At the r²SCAN on HSE06 geometries level, Ca on Ga's site next to Sn on Ga's site in wurtzite GaN (P63mc) (charge +1, spin 1/2, about C1 symmetry, nucleus: Ga with 4 N at 1.92 to 1.99 Å, 1.99 Å from the atom with the most spin) (remark: the isotropic part lacks core polarization; in a test radical the isotropic part was over 25% off the all-electron value) shows a gallium-69 contact hyperfine constant of -80.9 MHz and a ⁶⁹Ga anisotropic hyperfine parameter b (A∥ = a + 2b) of -2.27 MHz.
At the DFT-PBEsol level, the band of the rock of CH3 bonded to O (6 modes per cell) at the reacting site before the step O-Hf(OMe)3* → O-HfH(OMe)2* + H2C=O (earlier: Hf(OMe)4 monomer binds at O-H and loses OMe as MeOH) on α-cristobalite SiO2(101) with 4.9 single silanols per nm² (1.6 nm² cell) (remark: such values missed their lab check in r2SCAN+rVV10) shows an intensity-weighted mean harmonic frequency of 1133 cm^-1.
According to DD-r²SCAN, Ag on Zn's site next to a vacancy of Zn in wurtzite ZnO (P63mc) (in its lowest form at each charge) (remark: not checked against measurements) has a ΔV_rel (q = -2, E_F = E_V) of 5.3 Å3, a relaxation volume for q = -2, E_F at the CBM of 0.3 Å3, a slope of defect formation energy vs. (001) biaxial tensile strain, charge state -2, Fermi level at VBM of -65 meV/%, a lowest slope of formation energy vs. tensile strain among defect orientations, uniaxial stress along [100], charge -2, Fermi level at the valence band maximum of -23 meV/% and a max. dE_f/dε over orientations (uniaxial stress ∥ [100], tensile ε > 0, q = -2, E_F = E_VBM) of -15 meV/%.
According to RPBE on rescaled r²SCAN geometries, a suspended (110)-oriented film, 1.82 nm in thickness, of TiSi2 (titanium disilicide) (Cmcm) (atomic layers: 32, termination: Si on both faces, as-cut spacing to next Si layer: 0.40 Å, temperature: 300 K, transport direction: [001]) (remark: not checked against measurements) has a ballistic-limit G/W (chemical potential shift Δμ = -0.2 eV) of 5.60 G₀/nm, a ballistic-limit G/W (chemical potential shift Δμ = -0.1 eV) of 5.70 G₀/nm, a ballistic-limit G/W (chemical potential shift Δμ = +0.1 eV) of 6.82 G₀/nm and a ballistic-limit G/W (chemical potential shift Δμ = +0.2 eV) of 7.13 G₀/nm.
According to HSE06 on r²SCAN geometries, an O atom (bonded to 1 Ga and 3 Zn; 3.13 Å from the defect) at an O vacancy (charge 0; the missing O was bonded to 1 Ga and 3 Zn; nearest metals Zn at 1.5 Å, Zn at 1.6 Å, Zn at 1.9 Å, Ga at 1.9 Å and Zn at 3.7 Å) in amorphous Ga-Zn-O with Ga:Zn = 1:1 (remark: such values missed their lab check; a learned potential made the glass) has an electric quadrupole coupling constant C_Q of the O-17 nucleus of 1.46 MHz.
According to CCSD(T)//ωB97X-D3(BJ), AlH(CH3)(OH) + H2O → AlH(OH)2 + CH4 (gas-phase protonolysis) (remark: the same calculation in ωB97M-V missed its lab check on activation energies) has a ΔH‡ (298 K, singlet path, vs. separated reactants) of -3.8 kJ mol⁻¹.
At the r²SCAN+rVV10 level, the etch step H2O2(g) → H2O (near the surface, with no covalent bond to it) + O (on the site's neighbour Si and a further Si), with the surface's Si-Si parted (the first reaction of H2O2 near the Ge-Si back bond of (*Ge)(*Si)(*SiH)GeH) on (100) surface of Si0.5Ge0.5 in the 2×1 reconstruction with one H at each end of every dimer (near the site: one Si that starts bonded to Si at 2.34, Si at 2.36, Si at 2.39 and Ge at 2.40 Å, 1.22 nm² cell) (remark: its k-points omit Γ, so the gap may be too wide; one random arrangement of the alloy) shows a slab HOMO energy vs. vacuum before the reaction step of -5.06 eV and a pre-reaction lowest unoccupied energy level of the slab with respect to vacuum of -3.38 eV.
According to r²SCAN+rVV10, the reaction Si-O + HCl → Si-Cl + H-O of one molecule with one Si-O bond in Si44O66 model of amorphous SiOₓ with x = 1.5 (at one 1.63 Å bond picked as typical, with the attacked Si bonded to 3 O and 1 Si, and the leaving O to 2 Si at an angle of 146° to the bond, in the product) (remark: the glass is a bond-switching model; the attacked bond doesn't fully break) has a separation between the Si under attack and the departing O of 2.02 Å, a Si(attacked)–Cl(molecule) distance of 2.23 Å, a distance of the transferred hydrogen atom from the molecule's chlorine atom of 3.70 Å and a r(leaving O···transferred H) of 0.98 Å.